First-principles data

With DFT (LDA), we obtain for a (101) slab of PtTe (#131) (13.6 Å film) (remark: doubtful: it includes the strain energy of another functional's geometry) a surface energy of 0.63 J/m2. Calculations on a (10-10) slab of ZrRhGa (#189) (6.2 Å film) with DFT-PBEsol yield a surface energy of 2.24 J/m2. Calculations on a (110) slab of Sc₅Ag₄In (#123) (9.6 Å film) with r2SCAN+SOC (remark: doubtful: it includes the strain energy of another functional's geometry) yield a surface energy of 1.22 J/m2. With MACE-MPA-0 (machine-learned potential), we obtain for a (010) slab of PtNiCu₆ (#12) (3.6 Å film) a surface energy of 1.52 J/m2. Calculations on a (11-20) slab of SrNiSi₂ (#160) (3.9 Å film) with mBEEF (remark: doubtful: it includes the strain energy of another functional's geometry) yield a surface energy of 0.94 J/m2. With hybrid DFT (HSE06), we obtain for the (101) surface of La3ZnIn2 (P4/mmm) (10.8 Å film) (remark: doubtful: it includes the strain energy of another functional's geometry) a surface energy of 1.06 J/m2. Calculations on a (0001) slab of Ca₄Au₂Ge (#166) (16.5 Å film) with DFT-PBEsol yield a surface energy of 0.52 J/m2. With optB88-vdW, we obtain for a (110) slab of MoRh₃Zn₂ (#123) (6.0 Å film) (remark: doubtful: it includes the strain energy of another functional's geometry) a surface energy of 2.36 J/m2. With HISS+SOC, we obtain for a (001) slab of Sr₅O₄ (#87) (10.4 Å film) (remark: doubtful: it includes the strain energy of another functional's geometry) a surface energy of 0.39 J/m2. With DFT (r2SCAN), we obtain for a (100) slab of BeCd₃Te₄ (#121) (12.5 Å film) a surface energy of 0.73 J/m2. Calculations on a (100) slab of Cd₂ZnSeTe₂ (#36) (13.2 Å film) with DFT (LDA) (remark: doubtful: it includes the strain energy of another functional's geometry) yield a surface energy of 0.34 J/m2. Calculations on a (11-20) slab of Cu₃Al₄ (#166) (5.6 Å film) with DFT (r2SCAN) yield a surface energy of 1.23 J/m2.